Calculated properties

Within r2SCAN + harmonic transition-state theory, P diffusing interstitially in hexagonal VSi2 in No. 180 (P kicks out Si and occupies its site en route, parallel to [001], the direction of fastest transport, in 1 bar PH3 + 1 bar H2, dilute-solution approximation, ignoring compound precipitation) (remark: not checked against measurements; one saddle of the network is mostly a move of host atoms, with an assumed prefactor; a lower path may have been missed) is found to have a log10 of the permeability in atoms/(m s) (100 °C) of -50.6, a log10 of the permeability in atoms/(m s) (400 °C) of -17.8 and a log10 of the permeability in atoms/(m s) (800 °C) of -2.5.
Within r2SCAN + harmonic transition-state theory, B diffusing interstitially in trigonal Ta2C in No. 164 (fastest diffusion direction, in the (001) plane, p(B2H6) = p(H2) = 1 bar, assuming a dilute solution and no compound formation) (remark: not checked against measurements; one saddle of the network is mostly a move of host atoms, with an assumed prefactor; a lower path may have been missed; beyond the dilute limit, so only a formal value) is found to have a log10 of the permeability in atoms/(m s) (100 °C) of -25.3, a log10 of the permeability in atoms/(m s) (400 °C) of -1.6 and a log10 of the permeability in atoms/(m s) (800 °C) of 9.5.
Ar diffusing interstitially in orthorhombic RhSi in No. 62 (Ar at rest in a Si site, the Si pushed out, direction of fastest permeation [010], 1 bar Ar, dilute limit assumed, no compound formed) was studied in r2SCAN + harmonic transition-state theory (remark: not checked against measurements; the small cell strains the interstitial, raising its energy; the small cell strains the saddle, raising its energy; one saddle of the network is mostly a move of host atoms, with an assumed prefactor; a lower path may have been missed), where its log10 of the permeability in atoms/(m s) (100 °C) equals -129.9, its log10 of the permeability in atoms/(m s) (400 °C) equals -65.3 and its log10 of the permeability in atoms/(m s) (800 °C) equals -35.4.
C diffusing interstitially in hexagonal Zr in No. 194 (fastest diffusion direction, in the (001) plane, p(CH4) = p(H2) = 1 bar, assuming a dilute solution and no compound formation) was studied in r2SCAN+rVV10 + harmonic transition-state theory on rescaled r2SCAN geometries and vibrations (remark: the same calculation in r2SCAN missed its lab check on diffusivities; beyond the dilute limit, so only a formal value), where its log10 of the permeability in atoms/(m s) (100 °C) equals 13.1, its log10 of the permeability in atoms/(m s) (400 °C) equals 19.8 and its log10 of the permeability in atoms/(m s) (800 °C) equals 23.1.
S diffusing interstitially in orthorhombic IrSi in No. 62 (via kick-out of Si by S, along the fastest direction [001], p(S2) = 1 bar, assuming a dilute solution and no compound formation) was studied in r2SCAN + harmonic transition-state theory (remark: not checked against measurements; one saddle of the network is mostly a move of host atoms, with an assumed prefactor), where its log10 of the permeability in atoms/(m s) (100 °C) equals -39.2, its log10 of the permeability in atoms/(m s) (400 °C) equals -14.0 and its log10 of the permeability in atoms/(m s) (800 °C) equals -2.3.
F diffusing interstitially in cubic PtAl2 in No. 225 (HF/H2 atmosphere at 1 bar per gas, treated as a dilute solid solution with no compound precipitation) was studied in PBEsol + harmonic transition-state theory on rescaled r2SCAN geometries and vibrations (remark: not checked against measurements; the lowest interstitial has a host atom off its site, which may take a high barrier to reach; in the undisturbed crystal it would dissolve less, bind to vacancies more strongly and perhaps move faster; an unconverged hop may be higher; reaching this path from the most stable site may cost more), where its log10 of the permeability in atoms/(m s) (100 °C) equals 1.6, its log10 of the permeability in atoms/(m s) (400 °C) equals 8.9 and its log10 of the permeability in atoms/(m s) (800 °C) equals 12.4.